crystal & space group & case & method & remark & result & lab value \\
\hline
LiRhSi2 & P2_1/m & - & PET-OMat-S (machine-learned potential) & doubtful & arithmetic mean of the Voigt and Reuss shear moduli 26.95 GPa; Hill-averaged Young's modulus 73.46 GPa; Voigt-Reuss-Hill Poisson ratio ν_VRH 0.363; aggregate compressional wave velocity VP 5.100 km/s; transverse sound velocity vt of the polycrystalline aggregate 2.367 km/s; θD from elastic constants 326.8 K & - \\
AlO4W & C2/m & biaxial ε∥ = +2.4%, (001) plane & v2-sregTM & doubtful & hole effective mass (harmonic mean over directions) 6.594 m_e & - \\
Nb4Mn3Fe & Pmmm & -0.8% biaxial strain in the (010) plane & DFT (PBEsol) & - & magnetization M 0.1 μB per atom & - \\
Fe4V3 & I4/mmm & biaxial ε∥ = +1%, (001) plane & DFT (PBEsol) & doubtful & volume per atom 12 A^3/atom & - \\
Sb4Sc5Se & Immm & - & DFT (PBEsol) & - & formation enthalpy -1.1 eV/atom & - \\
double perovskite Ba2MgO6U & - & biaxial ε∥ = +2%, (111) plane & r²SCAN+SOC & - & total energy per atom referenced to zero strain 8.295 meV/atom; mean biaxial stress (tension positive) 4.397 GPa & - \\
ZrNbMn2 & I41/amd & spins ferromagnetic & DFT (PBEsol) & - & lattice parameter a 6.171 Å; lattice constant c 12.31 Å; density 8.329 g/cc; mean nearest-neighbour (NN) spacing 2.621 Å & - \\
Cs3TaS4 & I-42m & - & DFT (PBEsol) & - & calculated band-gap energy 2.6 eV & - \\
L12 Ir3Ti & Pm-3m & - & HISS & - & calculated band-gap energy 0.0 eV & - \\
Ag2InSbSe4 & I-4m2 & biaxial ε∥ = +1%, (001) plane & vdW-DF2 & - & calculated band-gap energy 0.0 eV & - \\
PtTa5 & C2/m & - & r2SCAN meta-GGA & - & calculated band-gap energy 0.0 eV & - \\
CaF6Si & R-3 & - & mTASK & - & E_onset (α = 10 μm⁻¹) 11.96 eV; reflectivity at 589 nm 1.218 %; refractive index at 589 nm 1.248; 589 nm extinction coefficient 0.000; refractive index at 193 nm 1.271; 193 nm extinction coefficient 0.000 & - \\
orthorhombic CaO3Zr & Pnma & - & DFT (PBEsol) & - & arithmetic mean of the Voigt and Reuss shear moduli 90.44 GPa; Hill-averaged Young's modulus 228.4 GPa; Voigt-Reuss-Hill Poisson ratio ν_VRH 0.263; aggregate compressional wave velocity VP 7.750 km/s; transverse sound velocity vt of the polycrystalline aggregate 4.394 km/s & Young's modulus 180 GPa (ceramic) \\
Cu3Ti4W & P4/mmm & biaxial ε∥ = -1.5%, (100) plane & CHGNet 0.3.0 (machine-learned potential) & - & total energy per atom referenced to zero strain 1.187 meV/atom; mean biaxial stress (tension positive) -0.842 GPa & - \\
Co2Lu3Zn & P4/mmm & - & DFT (PBEsol) & - & near-Fermi-level density of states (DOS, window half-width ≈ 0.2 eV) 0.567 states/eV per atom; spin polarization near the Fermi level 9.55 %; arithmetic mean of the Voigt and Reuss shear moduli 52.30 GPa; Hill-averaged Young's modulus 132.5 GPa; C11 177.2 GPa; C12 51.27 GPa & - \\
ordered MoSSe0.5Te0.5 & - & two-dimensional (2D) nanosheet & HSE06 hybrid DFT & - & lattice parameter a 3.270 Å; cell length b 5.632 Å; mean nearest-neighbour (NN) spacing 2.455 Å; geometric thickness (center to center of the outermost atoms) 3.509 Å; shortest Te nearest-neighbour distance 2.687 Å; first-shell Te bond distance (max.) 2.691 Å & - \\